Calculated properties

1. clean (111) facet of Cu, reaction [C4H7O2]* + Ru(tmm)(CO)3 → [C4H7O2]Ru(tmm)(CO)2* + CO (Ru(tmm)(CO)3 = tricarbonyl(trimethylenemethane)ruthenium) at a full inhibitor layer of butanoic acid (bound by nPrCOOH → C4H7O2* + ½ H2; 6.1 per nm²), 1.48 nm² cell: optB88-vdW//r2SCAN+rVV10 (remark: not checked against measurements; from a constrained structure, not a true saddle) E_TS relative to the separated reactants 3.73 eV, transition-state energy relative to the adsorbed state 4.26 eV
2. a-HfO2 with 6.7 F/nm², reaction F* + HfCl4 → Cl* + HfFCl3 at a full inhibitor layer of aniline (bound by aniline → aniline*; 3.3 per nm²), 1.19 nm² cell, gas at 10 Pa: transition-state theory on rev-vdW-DF2//r2SCAN+rVV10 (remark: not checked against measurements; from a constrained structure, not a true saddle; one patch of a glass that a learned potential made; the slab has a lower form; the top may be a constrained point on the way into the layer; with estimated vibrations) log10(k_rev/s⁻¹) at 250 °C 6.5, log10 γ (γ = reaction probability per collision) at 250 °C -8.0
3. clean (0001) facet of Ru, reaction Hf(NMe2)4 → Hf(NMe2)3* + NMe2* (Hf(NMe2)4 = tetrakis(dimethylamido)hafnium) at a full inhibitor layer of diethyl disulfide (bound by Et2S2 → 2 C2H5S*; 2.5 per nm²), 1.57 nm² cell, gas at 10 Pa: transition-state theory on rev-vdW-DF2//r2SCAN+rVV10 (remark: not checked against measurements; the inhibitors move aside, over an unknown barrier; the product can fall back, so it assumes a further step that takes 1 s; with estimated vibrations) common logarithm of the net per-site reaction rate in s⁻¹ at 150 °C, competition from other reactions ignored -36.0, common logarithm of the net per-site reaction rate in s⁻¹ at 250 °C, competition from other reactions ignored -32.9, common logarithm of the net per-site reaction rate in s⁻¹ at 350 °C, competition from other reactions ignored -30.8
4. clean (110) facet of W, reaction WF6 → WF5* + F*, 1.13 nm² cell: r2SCAN+rVV10 (remark: not checked against measurements) ΔE_rxn (separated reactants → adsorbed products) -3.69 eV
5. bare TiN(100) surface, reaction Ru(tmm)(CO)3 → Ru(tmm)(CO)2* + CO* (Ru(tmm)(CO)3 = tricarbonyl(trimethylenemethane)ruthenium) at a full inhibitor layer of benzoic acid (bound by PhCOOH → C7H5O2* + ½ H2; 5.6 per nm²), less one molecule per cell,, 1.78 nm² cell, gas at 10 Pa: transition-state theory on r2SCAN+rVV10 (remark: not checked against measurements; from a constrained structure, not a true saddle; other bonds change too; the final products' energy is unknown; with estimated vibrations) common logarithm of the net per-site reaction rate in s⁻¹ at 150 °C, competition from other reactions ignored -45.8, common logarithm of the net per-site reaction rate in s⁻¹ at 250 °C, competition from other reactions ignored -37.5, common logarithm of the net per-site reaction rate in s⁻¹ at 350 °C, competition from other reactions ignored -31.8
6. amorphous SiO2 with 4.1 OH per nm², reaction C2F3O2* + H2 → CF3COOH + H* at a full inhibitor layer of CF3COOH (bound by CF3COOH + OH* → C2O2F3* + H2O; 3.4 per nm²), 1.45 nm² cell: r2SCAN+rVV10 (remark: one patch of a glass that a learned potential made; the slab has a lower form) d_TS(H–O) of the bond formed in the reaction 1.21 Å, d_TS(H–Si) of the bond formed in the reaction 1.65 Å, H-H distance at the transition state, for a bond that the reaction breaks 0.99 Å, O–Si separation at the saddle point for the bond that breaks 1.85 Å, lower bound for the imaginary normal-mode frequency of the first-order saddle point 734 cm^-1, zero-point vibrational energy (ZPVE) correction to the transition-state energy vs separated reactants 0.15 eV